clean Cu(111) surface, reaction [C6H4N3]* + Hf(NMe2)4 → NMe2* + [C6H4N3]Hf(NMe2)3* (Hf(NMe2)4 = tetrakis(dimethylamido)hafnium) at a full inhibitor layer of benzotriazole (bound by benzotriazole → C6H4N3* + ½ H2; 4.7 per nm²), 1.48 nm² cell, gas at 10 Pa
functional: transition-state theory on r2SCAN+rVV10
remark: not checked against measurements; a structure isn't fully relaxed; from a constrained structure, not a true saddle; the final products' energy is unknown; with estimated vibrations
log10(r_net / s⁻¹) per site at 150 °C, competing reactions neglected: -60.3
log10(r_net / s⁻¹) per site at 250 °C, competing reactions neglected: -49.8
log10(r_net / s⁻¹) per site at 350 °C, competing reactions neglected: -42.6

TiN(111) capped by 1 ML O in the next-layer N positions, with one in three O bearing H, reaction [C5H13O2Si]* + Ru(tmm)(CO)3 → [C5H13O2Si]Ru(tmm)(CO)2* + CO (Ru(tmm)(CO)3 = tricarbonyl(trimethylenemethane)ruthenium) at a full inhibitor layer of trimethoxy(propyl)silane (bound by Si(nPr)(OMe)3 + H* → SiC5H13O2* + CH4O; 1.8 per nm²), less one molecule per cell,, 1.62 nm² cell, gas at 10 Pa
functional: transition-state theory on optB88-vdW//r2SCAN+rVV10
remark: not checked against measurements; with estimated vibrations
log10(r_net / s⁻¹) per site at 150 °C, competing reactions neglected: -10.7
log10(r_net / s⁻¹) per site at 250 °C, competing reactions neglected: -8.7
log10(r_net / s⁻¹) per site at 350 °C, competing reactions neglected: -7.4

OH-terminated amorphous SiO₂ (4.1 OH nm⁻²), reaction Ru(chd)(CO)3 → Ru(chd)(CO)2* + CO (Ru(chd)(CO)3 = tricarbonyl(1,3-cyclohexadiene)ruthenium) at a full inhibitor layer of trimethoxy(propyl)silane (bound by Si(nPr)(OMe)3 + H* → SiC5H13O2* + CH4O; 2.8 per nm²), 1.45 nm² cell, gas at 10 Pa
functional: transition-state theory on r2SCAN+rVV10
remark: not checked against measurements; from a constrained structure, not a true saddle; one patch of a glass that a learned potential made; the final products' energy is unknown; the slab has a lower form; with estimated vibrations
log10(r_net / s⁻¹) per site at 150 °C, competing reactions neglected: -42.9
log10(r_net / s⁻¹) per site at 250 °C, competing reactions neglected: -34.7
log10(r_net / s⁻¹) per site at 350 °C, competing reactions neglected: -29.2

amorphous Si3N4 with 4.3 NH2 and 4.3 NH per nm², reaction Mo(CO)6 → Mo(CO)5* + CO at a full inhibitor layer of pivalic acid (bound by tBuCOOH + NH2* → C5H9O2* + NH3; 3.4 per nm²), 1.16 nm² cell, gas at 10 Pa
functional: transition-state theory on r2SCAN+rVV10
remark: not checked against measurements; from a constrained structure, not a true saddle; its edge-sharing tetrahedra may be unusually reactive; one patch of a glass that a learned potential made; the final products' energy is unknown; the slab has a lower form; with estimated vibrations
log10(r_net / s⁻¹) per site at 150 °C, competing reactions neglected: -66.6
log10(r_net / s⁻¹) per site at 250 °C, competing reactions neglected: -53.9
log10(r_net / s⁻¹) per site at 350 °C, competing reactions neglected: -45.3

OH-terminated amorphous Al₂O₃ (7.2 OH nm⁻²), reaction O-H* + MoCl5 → O-MoCl4* + HCl at a full inhibitor layer of acetylacetone (enol) (bound by Hacac + OH* → C5H7O2* + H2O; 3.6 per nm²), 1.11 nm² cell, gas at 10 Pa
functional: transition-state theory on HSE06-D3(BJ)//r2SCAN+rVV10
remark: not checked against measurements; a surface atom is drawn up, over an unknown barrier; an unconfirmed saddle; one patch of a glass that a learned potential made; the adsorbed precursor is ionized, so this holds only at about one per cell; the slab has a lower form; with estimated vibrations
log10(r_net / s⁻¹) per site at 250 °C, competing reactions neglected: -13.4
log10(r_net / s⁻¹) per site at 400 °C, competing reactions neglected: -11.0
log10(r_net / s⁻¹) per site at 550 °C, competing reactions neglected: -9.4

clean W(110) surface, reaction Mo(CO)6 → Mo(CO)5* + CO* at a full inhibitor layer of butyl(dimethylamino)dimethylsilane (bound by SiMe2(nBu)(NMe2) → SiC8H20N* + ½ H2; 2.0 per nm²), less one molecule per cell,, 1.48 nm² cell, gas at 10 Pa
functional: transition-state theory on rev-vdW-DF2//r2SCAN+rVV10
remark: not checked against measurements; from a constrained structure, not a true saddle; its electronic state is in doubt; with estimated vibrations
log10(r_net / s⁻¹) per site at 150 °C, competing reactions neglected: 4.2
log10(r_net / s⁻¹) per site at 250 °C, competing reactions neglected: 4.2
log10(r_net / s⁻¹) per site at 350 °C, competing reactions neglected: 4.1

Cu₂O(100) with 5.6 bridging OH/nm² (model of native copper oxide), reaction O-H* + CoCp2 → O-Co(C5H5)* + CpH (CoCp2 = bis(cyclopentadienyl)cobalt), 1.43 nm² cell, gas at 10 Pa
functional: transition-state theory on rev-vdW-DF2//r2SCAN+rVV10
remark: this method missed its lab check on sticking probabilities; a spin crossing wasn't calculated; its electronic state is in doubt
log10(r_net / s⁻¹) per site at 150 °C, competing reactions neglected: -9.1
log10(r_net / s⁻¹) per site at 250 °C, competing reactions neglected: -7.6
log10(r_net / s⁻¹) per site at 350 °C, competing reactions neglected: -6.6
log10(r_net / s⁻¹) per site at 450 °C, competing reactions neglected: -5.8

bare Ru(0001), reaction Hf(NMe2)4 → Hf(NMe2)3* + NMe2* (Hf(NMe2)4 = tetrakis(dimethylamido)hafnium) at a full inhibitor layer of 1-hexyne (bound by BuCCH → C6H9* + ½ H2; 6.3 per nm²), 1.57 nm² cell, gas at 10 Pa
functional: transition-state theory on r2SCAN+rVV10
remark: not checked against measurements; a structure isn't fully relaxed; a surface atom is drawn up, over an unknown barrier; from a constrained structure, not a true saddle; the final products' energy is unknown; with estimated vibrations
log10(r_net / s⁻¹) per site at 150 °C, competing reactions neglected: -98.9
log10(r_net / s⁻¹) per site at 250 °C, competing reactions neglected: -81.3
log10(r_net / s⁻¹) per site at 350 °C, competing reactions neglected: -69.3

OH-terminated amorphous TiO₂ (4.1 OH nm⁻²), reaction O-[C5H13O2Si]* + HfCl4 → O-HfCl3* + [C5H13O2Si]Cl* at a full inhibitor layer of trimethoxy(propyl)silane (bound by Si(nPr)(OMe)3 + H* → SiC5H13O2* + CH4O; 2.0 per nm²), less one molecule per cell,, 1.46 nm² cell, gas at 10 Pa
functional: transition-state theory on r2SCAN+rVV10
remark: not checked against measurements; one patch of a glass that a learned potential made; other bonds change too; the product can fall back, so it assumes a further step that takes 1 s; with estimated vibrations
log10(r_net / s⁻¹) per site at 150 °C, competing reactions neglected: -15.1
log10(r_net / s⁻¹) per site at 250 °C, competing reactions neglected: -12.2
log10(r_net / s⁻¹) per site at 350 °C, competing reactions neglected: -10.3

clean Mo(110) surface, reaction Ru(EtCp)(NC4H4) → Ru(EtCp)* + NC4H4* (Ru(EtCp)(NC4H4) = (ethylcyclopentadienyl)(pyrrolyl)ruthenium), 1.12 nm² cell, gas at 10 Pa
functional: transition-state theory on optB88-vdW//r2SCAN+rVV10
remark: r2SCAN+rVV10 missed its lab check on sticking probabilities; a higher saddle may lie on the way; the adsorbed molecule has a nearly broken bond; the product can fall back, so it assumes a further step that takes 1 s
log10(r_net / s⁻¹) per site at 150 °C, competing reactions neglected: 0.6
log10(r_net / s⁻¹) per site at 250 °C, competing reactions neglected: 0.5
log10(r_net / s⁻¹) per site at 350 °C, competing reactions neglected: 0.4
log10(r_net / s⁻¹) per site at 450 °C, competing reactions neglected: 0.4

clean Rh(111) surface, reaction H2 → H* + H*, 0.99 nm² cell, gas at 10 Pa
functional: transition-state theory on r2SCAN+rVV10
remark: this method missed its lab check on barriers; assumes that the H is carried off; no saddle was found; r2SCAN+rVV10's magnetism here may be an artefact; the adsorbed molecule has a nearly broken bond
log10(r_net / s⁻¹) per site at 150 °C, competing reactions neglected: 5.3
log10(r_net / s⁻¹) per site at 250 °C, competing reactions neglected: 5.2
log10(r_net / s⁻¹) per site at 350 °C, competing reactions neglected: 5.2
log10(r_net / s⁻¹) per site at 450 °C, competing reactions neglected: 5.1

OH-terminated amorphous Ta₂O₅ (4.7 OH nm⁻²), reaction O-[C5H13O2Si]* + MoO2Cl2 → O-MoOCl2(O[C5H13O2Si])* at a full inhibitor layer of trimethoxy(propyl)silane (bound by Si(nPr)(OMe)3 + H* → SiC5H13O2* + CH4O; 1.6 per nm²), 1.27 nm² cell, gas at 10 Pa
functional: transition-state theory on HSE06-D3(BJ)//r2SCAN+rVV10
remark: not checked against measurements; one patch of a glass that a learned potential made; the product can fall back, so it assumes a further step that takes 1 s; the slab has a lower form; with estimated vibrations
log10(r_net / s⁻¹) per site at 250 °C, competing reactions neglected: -6.2
log10(r_net / s⁻¹) per site at 400 °C, competing reactions neglected: -7.8
log10(r_net / s⁻¹) per site at 550 °C, competing reactions neglected: -8.9

OH-terminated amorphous HfO₂ (6.7 OH nm⁻²), reaction [C6H6N]* + HfI4 → I* + [C6H6N]HfI3 at a full inhibitor layer of aniline (bound by aniline + OH* → C6H6N* + H2O; 4.2 per nm²), 1.19 nm² cell, gas at 10 Pa
functional: transition-state theory on r2SCAN+rVV10
remark: not checked against measurements; from a constrained structure, not a true saddle; one patch of a glass that a learned potential made; with estimated vibrations
log10(r_net / s⁻¹) per site at 150 °C, competing reactions neglected: -11.7
log10(r_net / s⁻¹) per site at 250 °C, competing reactions neglected: -9.9
log10(r_net / s⁻¹) per site at 350 °C, competing reactions neglected: -8.6

native oxide of Co metal (wurtzite CoO(0001) model, 5.7 bridging OH groups per nm²), reaction [C2H3O2]* + MoCl5 → Cl* + [C2H3O2]MoCl4* at a full inhibitor layer of acetic acid (bound by AcOH + OH* → C2H3O2* + H2O; 5.7 per nm²), 1.40 nm² cell, gas at 10 Pa
functional: transition-state theory on rev-vdW-DF2//r2SCAN+rVV10
remark: not checked against measurements; from a constrained structure, not a true saddle; its electronic state is in doubt; other bonds change too; the adsorbed precursor is ionized, so this holds only at about one per cell; the product can fall back, so it assumes a further step that takes 1 s; this method nearly closes the oxide's gap; with estimated vibrations
log10(r_net / s⁻¹) per site at 250 °C, competing reactions neglected: -10.2
log10(r_net / s⁻¹) per site at 400 °C, competing reactions neglected: -10.9
log10(r_net / s⁻¹) per site at 550 °C, competing reactions neglected: -11.3